First-principles data

* ferroelectric lithium niobate, Se_O center, 1/24 substitution: LDA (remark: doubtful: it includes the strain energy of another functional's geometry) energy of substitution 5.89 eV
* tetragonal ordered Zr0.5Ti0.5N (space group P4mm), S_N center (site 3 of 6), 1/24 substitution: PBEsol energy of substitution 3.32 eV
* beta-lithium phosphate (space group Pmn2_1), N_O center (site 3 of 3), 1/16 substitution: AM05 (remark: doubtful: it includes the strain energy of another functional's geometry) energy of substitution 5.24 eV
* trigonal MgCdZnSe3 (space group P3m1), As_Se center (next to 1 Cd and 3 Mg), 1/12 substitution: LDA (remark: doubtful: it includes the strain energy of another functional's geometry) energy of substitution 2.49 eV
* BaIrNiSi2 (space group I-4m2), Mn substituting for Ir, 1 in 5: PBEsol energy of substitution 1.09 eV
* La4GeBiTe2 (space group P2/m), Sb substituting for Bi, 1 in 4: PET-MAD-S 1.6 (machine-learned potential) energy of substitution -0.53 eV
* tetragonal TiNi2ZnAl4 (space group I4/mmm), Nb_Ti center, 1/4 substitution: PET-MAD-S 1.6 (machine-learned potential) energy of substitution -0.08 eV
* monoclinic Nb3WSeTe7 (space group Cm), Sb_Se center, 1/4 substitution: rMS-RPBEl (remark: doubtful: it includes the strain energy of another functional's geometry) energy of substitution 1.24 eV